Simulation summary

In2GaAlO6 (space group P-6m2)
functional: mBJ
remark: doubtful
directionally averaged hole effective mass (harmonic mean): 2.574 mₑ